Simulation summary

strontium nitride chloride (Sr2NCl) (R-3m) / DFT (PBEsol) / formation energy per atom: -1.53 eV/atom
V3Nb3C2N4 (P3m1) / DFT (PBEsol) / lowest Γ-point phonon frequency excluding acoustic modes (imaginary reported as negative): 83.22 cm-1